{"formula": "SiH2Cl2 adsorbed on hydroxylated α-Al2O3(0001), with 15.3 bridging OH per nm²", "case": "coverage 0.73 per nm², intact", "xc": "r2SCAN+rVV10", "remark": "a bond of the surface opens", "shortest bond length between an Si atom of the adsorbate and an O atom of the surface [angstrom]": 1.74, "min. d(H···Cl), H-bond with surface O-H as the donor [angstrom]": 2.15, "largest Δd(Si-Cl) on adsorption [angstrom]": 0.263, "largest Δd(Si-H) on adsorption [angstrom]": -0.004}
{"formula": "a-In-Zn-O (cation ratio In:Zn = 1:3)", "case": "O atom (bonded to 2 In and 2 Zn; 2.59 Å from the defect) at interstitial H (charge -1; as H on metal; nearest metals Zn at 1.7 Å, Zn at 1.7 Å, Zn at 2.5 Å, Zn at 2.7 Å and Zn at 2.8 Å)", "xc": "LAK on r2SCAN geometries", "remark": "such values missed their lab check; a learned potential made the glass; usually not the lowest form at this charge", "¹⁷O C_Q [MHz]": -2.70}
{"formula": "carbon-doped oxide (SiCOH) with one CH3 per Si (amorphous Si22C22O33H66 model)", "case": "reaction Si-O + NH3 → Si-NH2 + H-O of one molecule with one Si-O bond, product state for one representative 1.63 Å bond, attacked Si coordinated to 3 O and 1 C, leaving O coordinated to 2 Si at 133° to that bond", "xc": "r2SCAN+rVV10", "remark": "the glass is a bond-switching model", "distance between the attacked Si and the leaving O [angstrom]": 3.22, "Si–N_mol distance at the attacked Si [angstrom]": 1.70, "distance between the attacking molecule's nitrogen and the transferring hydrogen [angstrom]": 3.08, "distance of the transferred hydrogen atom from the leaving oxygen atom [angstrom]": 0.97}
{"formula": "low quartz (SiO2)", "case": "germanium–oxygen defect pair (Ge_Si–O_i), charge -1, spin 1/2, about C1 symmetry, nucleus: Si with 4 O at 1.60 to 1.62 Å, 4.25 Å from the atom with the most spin", "xc": "PBEsol on HSE06 geometries", "remark": "the isotropic part lacks core polarization", "²⁹Si isotropic hyperfine coupling constant [MHz]": 1.47, "anisotropic ²⁹Si hyperfine constant b (A∥ = a + 2b) [MHz]": -0.09}
{"formula": "amorphous phase of InGaZnO4 (3 K/ps quench)", "case": "In atom (bonded to 4 O; 2.66 Å from the defect) at interstitial H (charge +1; as a hydroxyl; nearest metals Zn at 2.4 Å, Zn at 2.5 Å, In at 2.7 Å, Ga at 2.7 Å and Zn at 2.8 Å)", "xc": "DFT-r2SCAN", "remark": "not checked against measurements; a learned potential made the glass; includes a lasting rearrangement of the glass; without the cell's charged background, about 0.2 eV higher per unit of positive charge; with the core hole its sign may differ", "initial-state In 1s core-level shift (CLS) from the mean In binding energy in the defect-free film [eV]": 0.47, "initial-state chemical shift of the In 1s XPS binding energy from the same atom's defect-free value [eV]": 0.03}
{"formula": "a-In-Zn-O (cation ratio In:Zn = 1:2)", "case": "O atom (of those within 4 Å) whose 1s level changes most at an O vacancy holding one H (charge +1)", "xc": "LAK ΔSCF on r2SCAN geometries", "remark": "not checked against measurements; a learned potential made the glass; without the cell's charged background, about 0.2 eV higher per unit of positive charge; some sites include a lasting rearrangement of the glass", "site-averaged O 1s CLS (6 sites, site BE minus mean O BE in the defect-free film) [eV]": 0.12, "O 1s BE shift vs. the defect-free film's O mean (lowest of 6 sites) [eV]": -0.16, "O 1s BE shift vs. the defect-free film's O mean (highest of 6 sites) [eV]": 0.38}
{"formula": "MoO(NH2)/β-Mo2N(001) (mixed Mo/N termination)", "xc": "rev-vdW-DF2", "remark": "this method missed its lab check", "energy of formation from Mo(s), NH3(g), H2O(g) and H2(g) [eV]": -1.88}
{"formula": "bare Cu(111) surface", "case": "reaction [C4H9S]* + HfCpCl3 → Cl* + [C4H9S]Hf(C5H5)Cl2 (HfCpCl3 = trichloro(cyclopentadienyl)hafnium) at a full inhibitor layer of butanethiol (bound by BuSH → C4H9S* + ½ H2; 6.1 per nm²), 1.48 nm² supercell, gas pressure 10 Pa", "xc": "transition-state theory on optB88-vdW//r2SCAN+rVV10", "remark": "not checked against measurements; a surface atom is drawn up, over an unknown barrier; an inhibitor lifts off the surface, over an unknown barrier; from a constrained structure, not a true saddle; the final products' energy is unknown; with estimated vibrations", "log10 of the net rate per site in s⁻¹ at 150 °C, ignoring competing reactions": -28.3, "log10 of the net rate per site in s⁻¹ at 250 °C, ignoring competing reactions": -23.2, "log10 of the net rate per site in s⁻¹ at 350 °C, ignoring competing reactions": -19.6}
{"formula": "amorphous TiO2 with 4.1 OH per nm²", "case": "reaction [C4H9S]* + MoO2Cl2 → Cl* + [C4H9S]MoO2Cl at a full inhibitor layer of butanethiol (bound by BuSH + OH* → C4H9S* + H2O; 2.7 per nm²), 1.46 nm² cell", "xc": "r2SCAN+rVV10", "remark": "not checked against measurements; in the adsorbed product the ligand only bridges to the surface; one patch of a glass that a learned potential made", "energy change of reaction from isolated reactants to adsorbed products [eV]": -1.35}
{"formula": "Ru(dmbd)(CO)2 adsorbed on Ru(10-11)", "case": "dmbd: 2,3-dimethylbutadiene", "xc": "rev-vdW-DF2", "remark": "this method missed its lab check", "energy of formation from Ru(s), CH4(g), H2O(g) and H2(g) [eV]": 5.59}
{"formula": "amorphous HfO2", "case": "reaction Hf-O + NH3 → Hf-NH2 + H-O of one molecule with one Hf-O bond, at one 2.25 Å bond picked as typical, with the attacked Hf bonded to 6 O, and the leaving O to 3 Hf at angles of 106° and 140° to the bond", "xc": "r2SCAN+rVV10", "remark": "this method missed its lab check on reaction energies; a learned potential made the glass; other bonds change too; the search is unsure in glasses with a metal; the attacked bond doesn't fully break", "reaction energy relative to the gas-phase molecule and the pristine glass (negative = exothermic) [eV]": 1.24}
{"formula": "SrPtIn", "sg": "Pnma", "case": "r2SCAN structure, axes b < a < c", "xc": "r2SCAN + SOC", "ballistic-limit conductance per cross-sectional area, current crossing the (111) plane [×10¹⁵ S/m²]": 0.430}
{"formula": "monoclinic (P21/c) ZrO2 with Al on 12.5% of the cation sites and Nb on 12.5% of the cation sites", "case": "stress-free, one quasi-random Zr24Al4Nb4O64 cell", "xc": "HSE06 on r2SCAN+rVV10 geometries", "remark": "not checked against measurements", "shift of the highest occupied level from its position in the polar Pca2_1 phase, using anion alignment [eV]": 0.02, "conduction band minimum relative to that of the polar Pca21 phase (aligned at the anions) [eV]": -0.17}
{"formula": "HCHO adsorbed on Si-terminated ZrSi2(021) (axes c < a < b)", "xc": "detailed balance with unit sticking on optB88-vdW//rev-vdW-DF2", "remark": "the same calculation in rev-vdW-DF2 missed its lab check on binding energies", "log10(k_des/s⁻¹) at 200 °C": -2.4, "log10(k_des/s⁻¹) at 300 °C": 0.9, "log10(k_des/s⁻¹) at 400 °C": 3.3}
{"formula": "gas-phase oxidative addition MoCp2 + SiH2Cl2 → MoH(SiHCl2)Cp2", "xc": "PBE0-D3(BJ)//ωB97X-D3(BJ)", "remark": "the same calculation in ωB97M-V missed its lab check on activation energies", "activation enthalpy at 298 K relative to the separated reactants on the triplet surface [kJ/mol]": -9.6}
{"formula": "H-covered Si(100)-p(2×1) with all dimers doubly occupied (one H per dimer Si)", "case": "N atom (in C6H18N3Sn; bonded to 2 C and Sn; one of 3 alike) of the adsorbed product of the step Si-H* + Sn(NMe2)4 → Si-Sn(NMe2)3* + HNMe2, adsorbed at a surface density of 0.85 × 10¹⁴ per cm²", "xc": "HSE06 ΔSCF on r2SCAN+rVV10 geometries", "remark": "not checked against measurements; the product may have lower forms", "shift in N 1s binding energy from that of N bonded to 2 C and Sn in tetrakis(dimethylamido)tin(IV) vapour [eV]": -1.35}
{"formula": "B4 ZnO", "case": "lithium–vacancy defect pair (LiZn–VO), ground-state configuration in each charge state", "xc": "DFT-HSE06", "remark": "not checked against measurements", "variation in defect formation energy with Fermi level at the top of the valence band, charge state +1, isotropic volume change of -1.5% [meV]": 104, "variation in defect formation energy with Fermi level at the top of the valence band, charge state +1, isotropic volume change of +1.5% [meV]": -113, "formation enthalpy change of the defect in charge state +1 with -2% equibiaxial strain in the (001) plane, Fermi energy at the valence-band edge [meV]": 175, "formation enthalpy change of the defect in charge state +1 with +2% equibiaxial strain in the (001) plane, Fermi energy at the valence-band edge [meV]": -256, "E_form(ε = -1%) − E_form(ε = 0), uniaxial σ ∥ [100], q = +1, E_F = E_V, lowest-energy orientation [meV]": 39, "E_form(ε = +1%) − E_form(ε = 0), uniaxial σ ∥ [100], q = +1, E_F = E_V, lowest-energy orientation [meV]": -19}
{"formula": "gas-phase ion-pair formation e⁻ + BCl(NEtMe) → B(NEtMe)⁺ + Cl⁻ + e⁻", "xc": "B2GP-PLYP-D3(BJ)//ωB97X-D3(BJ)", "remark": "not checked against measurements", "thermodynamic threshold (T = 0 K) [eV]": 8.24}
{"formula": "zinc-blende CdS", "case": "titanium interstitial (Ti_i), atoms exchanged with reservoirs of the pure elements", "xc": "r2SCAN with HSE06 band edges", "remark": "a lower state may be missing; an unsure finite-size correction; not checked against measurements", "formation energy with the Fermi level at midgap [eV]": -0.43, "most stable charge state with the Fermi level at midgap [e]": 3}
{"formula": "near-interface V_O, amorphous HfO2 on 1L WS2", "case": "interface 1, depth 1.1 Å into a-HfO2, 2 hafnium neighbors", "xc": "HSE06+D3(BJ)", "remark": "one site in one model; the defect moves or rebonds away from this site", "net spin moment, q = +2 [μB]": 0.00, "shortest Hf–Hf internuclear distance across the vacancy with defect charge q = +2 [angstrom]": 3.39}
{"formula": "Co substituting for Si at the coincidence interface of B20 CoSi(001) with bcc Ta(110)", "case": "area per antisite 1.15 nm², commensurate at 6:15 surface cells, twist angle of 1°, in-plane strains of 2.7% and -3.2% in Ta", "xc": "DFT-r2SCAN", "remark": "this method missed its lab check; an idealized interface, with no sites tried inside the Ta; a lower structure may exist; the host has moments that may be an artifact; the interface was relaxed in a higher electronic state; the conductor would break within itself first", "Rice–Wang ΔW_sep per antisite atom, antisite on the CoSi fracture surface (negative = embrittling) [eV]": 0.66, "ΔW_sep, antisite on the CoSi fracture surface, per unit area [J m⁻²]": 0.09}
{"formula": "zinc-blende Ge0.5Si0.5", "case": "substitutional bromine on the germanium site (BrGe)", "xc": "DD-RSH-CAM", "remark": "a charge may not be stable; a lower state may be missing", "(+2/+1) defect level above the top of the valence band [eV]": 0.08, "(+2/+1) defect level below the bottom of the conduction band [eV]": 0.92}
{"formula": "transfer of the cyclic CCHCHCHCH ligand from adsorbed Ir(cyclo[CCHCHCHCH])(C2H4)2 to the Ir(211) surface, giving Ir(C2H4)2* and cyclo[CCHCHCHCH]*", "xc": "optB88-vdW//rev-vdW-DF2", "remark": "this method puts whole depositions too far uphill", "Δ_rE for separately adsorbed species [eV]": 0.09}
{"formula": "amorphous silicon oxycarbide with 9% C and no H (modelled as Si42C10O64)", "case": "reaction Si-O + NH3 → Si-NH2 + H-O of one molecule with one Si-O bond, at one 1.61 Å bond picked as typical, with the attacked Si bonded to 4 O, and the leaving O to 2 Si at an angle of 129° to the bond", "xc": "r2SCAN+rVV10", "remark": "the glass is a bond-switching model; the attacked bond doesn't fully break", "transition-state ΔZPE with respect to the free molecule and the bare glass [eV]": 0.01, "zero-point vibrational energy correction to the reaction energy (isolated molecule and bare glass as reactants) [eV]": 0.10}
{"formula": "the gas-phase dissociation Ta(NEt)H3 → Ta(NEt)H2 + H", "xc": "ωB97M-V//ωB97X-D3(BJ)", "remark": "not checked against measurements", "bond dissociation energy at 0 K [eV]": 3.42}
{"formula": "wurtzite GaN with Si on 12.5% of the cation sites and compensating vacancies on 4.17% of the cation sites", "case": "stress-free, one quasi-random Ga40Si6N48 cell", "xc": "DFT (LDA)", "remark": "not checked against measurements", "static k value perpendicular to the c-axis at fixed strain": 9.74, "static relative permittivity ε_r along c at constant strain": 10.74}
{"formula": "silicon-doped HfO2 in the polar Pca2_1 phase, Si on 6.25% of cation sites", "case": "one Hf30Si2O64 quasi-random supercell as a single-domain (001) film, equibiaxial strain of -2%, Voigt axes set with 1 on the long axis and 3 on the polarization vector counted from the fluorite structure", "xc": "DFT (LDA)", "remark": "not checked against measurements", "C11 [GPa]": 436, "C22 [GPa]": 397, "C33 [GPa]": 421, "C23 [GPa]": 158, "C13 [GPa]": 147, "C12 [GPa]": 188}
{"formula": "LuPtIn", "sg": "P-62m, no. 189", "case": "geometry optimized at the r²SCAN level", "xc": "r2SCAN + SOC + Boltzmann transport with a constant mean free path", "remark": "not checked against measurements", "orbital MR (B ⊥ I, Bλ = 100 T nm, three-axis average) [%]": 2.6, "orbital MR (B ⊥ I, Bλ = 1000 T nm, three-axis average) [%]": 50, "ordinary (orbital) longitudinal magnetoresistance averaged over three axes at a field–mean-free-path product of 100 T nm [%]": 0.85, "ordinary (orbital) longitudinal magnetoresistance averaged over three axes at a field–mean-free-path product of 1000 T nm [%]": 16}
{"formula": "bixbyite In2O3", "sg": "Ia-3", "case": "Tc on In's site, in its lowest form at each charge", "xc": "DFT-HSE06", "remark": "an unsure charge correction; not checked against measurements", "pressure coefficient of the energy separation from the VBM up to the (+3/+2) level [meV/GPa]": -32, "pressure coefficient of E_C − ε(+3/+2) [meV/GPa]": 69}
{"formula": "polar orthorhombic (Pca21) HfO2 with Cd on 9.38% of the cation sites and compensating vacancies on 4.69% of the O sites", "case": "no applied stress, random alloy modelled by one Hf29Cd3O61 SQS, single-domain, axis convention: 1 the longest axis, 3 parallel to P on the fluorite-referenced branch", "xc": "DFT-r2SCAN", "remark": "not checked against measurements", "C44 [GPa]": 74, "C55 [GPa]": 54, "C66 [GPa]": 98}
{"formula": "bond-breaking step that turns adsorbed SiHN(CH3)2 into adsorbed SiN(CH3)2 plus hydrogen adatom on Co/Si-terminated CoSi(100)", "xc": "rev-vdW-DF2", "breaking Si-H bond distance at the TS [angstrom]": 2.42, "rigid-slab imaginary frequency at the first-order saddle point, given as a positive number [cm-1]": 333, "q_Bader(ads) at the TS [e]": 0.34, "ZPE correction to the forward barrier [eV]": -0.07}
{"formula": "the aqueous cleavage of the Si-O bond of Si(NH2)(OH)2-OSiH3 (a cluster model of silicon oxynitride) by acid hydrolysis with H3O⁺", "case": "3 further explicit waters, etchant at 1 mol/L, associative path", "xc": "r2SCAN-D4/SMD//B3LYP-D4", "remark": "this method missed its lab check; the change with temperature is unreliable; probably overstates the barrier, as another protonated group would leave first", "log10 of the per-bond transition state theory rate in s⁻¹ at 80 °C in 1 M etchant": 8.0, "log10 of the per-bond transition state theory rate in s⁻¹ at 160 °C in 1 M etchant": 7.0}